mBEEF run on Li₃Nb₃FeOs₂Sn₃ in Imm2 finished: E_mix (ref. LiNbFeSn and LiNbOsSn, both F-43m) = 5.237 meV atom⁻¹